Simulation summary

- Si on Ga's site with added H near the interface of SiO2 on the polar faces of GaN, 3.3 Å into the GaN from interface 1, the Ga face, (0001), of GaN against SiO2: HISS (remark: one site in one model; its depth differs with its charge; not checked against measurements) Eb(H) at constant q = +1 (vs. free H atom, Eb > 0 means bound) 0.92 eV
- V_O + H near the interface of a-ZrO2 on a-Al2O3, 0.6 Å into the amorphous ZrO2 from interface 1: HSE (remark: one site in one model; a lower structure may be missing; the passivant doesn't stay bonded at the defect; a nearby site is lower; a lower state of another sort isn't counted; includes a wider rearrangement of the stack; its depth differs with its charge; not checked against measurements) binding energy Eb referenced to an isolated H atom, positive for a bound state, for the Fermi level at the valence band maximum of amorphous ZrO2 5.16 eV, dissociation energy for release of a free H atom, EF at midgap of a-ZrO2 2.63 eV
- Si DB (N_3 back-bonds) with added H, Si3N4 on polar GaN, near-interface, 1.0 Å into the amorphous Si3N4 from interface 2, the N face, (000-1), of GaN against Si3N4: HISS (remark: one site in one model; a lower structure may be missing; a form with H as a separate proton is probably lower; not checked against measurements) Eb(H) at constant q = 0 (vs. free H atom, Eb > 0 means bound) 4.04 eV, energy released on binding a free H atom when EF lies at the top of the GaN valence band 0.68 eV, binding energy relative to an isolated H atom with the Fermi level at midgap of GaN (positive = bound) 2.70 eV
- C on O's site with added H near the interface of amorphous HfO2 on amorphous InGaZnO4, 3.7 Å into the amorphous InGaZnO4 from interface 2: HSE (remark: one site in one model; includes a wider rearrangement of the stack; an unsure charge correction; not checked against measurements) Eb(H) at constant q = +4 (vs. free H atom, Eb > 0 means bound) -0.64 eV
- C_O with added H near the a-Al2O3/a-InGaZnO4 interface, 1.2 Å into the amorphous InGaZnO4 from interface 1: HISS (remark: one site in one model; its depth differs with its charge; not checked against measurements) Eb(H) at constant q = -1 (vs. free H atom, Eb > 0 means bound) 3.20 eV
- P on Si's site with added H near the interface of nitrided SiO2 on the polar faces of 4H-SiC, 3.3 Å into the 4H-SiC from interface 1, the Si face, (0001), of 4H-SiC against nitrided SiO2: HSE (remark: one site in one model; not checked against measurements) Eb(H) at constant q = +1 (vs. free H atom, Eb > 0 means bound) 0.67 eV
- C on Ga's site with added H near the interface of Al2O3 on GaN(0001), 1.3 Å into the GaN from interface 1, the Ga face, (0001), of GaN against Al2O3: r²SCAN (remark: one site in one model; the passivant doesn't stay bonded at the defect; not checked against measurements) Eb(H) at constant q = +1 (vs. free H atom, Eb > 0 means bound) 2.55 eV
- amorphous Al2O3/bixbyite In2O3(001) heterostructure containing a near-interface C_O center with extra H, 0.4 Å into the amorphous Al2O3 from interface 1: HISS (remark: one site in one model; includes a wider rearrangement of the stack; the passivant doesn't stay bonded at the defect; an unsure charge correction; not checked against measurements) Eb(H) at constant q = +5 (vs. free H atom, Eb > 0 means bound) 5.18 eV
- N_O with added H near the a-Al2O3/a-InGa3Zn2O8 interface, 2.5 Å into the amorphous InGa3Zn2O8 from interface 1: HSE (remark: one site in one model; includes a wider rearrangement of the stack; an unsure charge correction; the passivant doesn't stay bonded at the defect; not checked against measurements) Eb(H) at constant q = +5 (vs. free H atom, Eb > 0 means bound) 3.48 eV, Eb(H) at constant q = +4 (vs. free H atom, Eb > 0 means bound) 4.14 eV, Eb(H) at constant q = +3 (vs. free H atom, Eb > 0 means bound) 4.06 eV, Eb(H) at constant q = +2 (vs. free H atom, Eb > 0 means bound) 3.58 eV, binding energy Eb referenced to an isolated H atom, positive for a bound state, for the Fermi level at the valence band maximum of amorphous InGa3Zn2O8 5.63 eV, dissociation energy for release of a free H atom, EF at midgap of a-InGa3Zn2O8 4.20 eV
- Si DB (N_3 back-bonds) with added H, Si3N4 on polar Al0.25Ga0.75N, near-interface, 1.0 Å into the amorphous Si3N4 from interface 2, the N face, (000-1), of Al0.25Ga0.75N against Si3N4: HSE (remark: one site in one model; a lower structure may be missing; not checked against measurements) binding energy relative to an isolated H atom with the Fermi level at midgap of Al0.25Ga0.75N (positive = bound) 2.57 eV, hydrogen binding energy referenced to the isolated atom in the n-type limit (Fermi energy at the CBM of Al0.25Ga0.75N, positive if favorable) 3.66 eV
- V_O + H near the interface of a-Al2O3 on a-SiO2, 1.2 Å into the amorphous Al2O3 from interface 2: HSE (remark: one site in one model; a lower structure may be missing; not checked against measurements) dissociation energy for release of a free H atom, EF at midgap of a-Al2O3 2.56 eV
- oxygen-vacancy–hydrogen complex near the interface of m-HfO2(001) grown on a-SiO2, 0.7 Å into the monoclinic HfO2 from interface 1: HSE (remark: one site in one model; the defect moves or rebonds away from this site; its rebonding leaves an atom further out short of a bond; includes a wider rearrangement of the stack; not checked against measurements) Eb(H) at constant q = 0 (vs. free H atom, Eb > 0 means bound) 3.06 eV, Eb(H) at constant q = -1 (vs. free H atom, Eb > 0 means bound) 3.57 eV, binding energy (positive if bound) relative to a free H atom (Fermi level at the CBM of monoclinic HfO2) 3.08 eV